Simulation summary

At the BLYP level, BrClF4HfK2 (space group No. 8) (at 1.5 GPa) shows a cell volume per atom of 22.0 Å³/atom.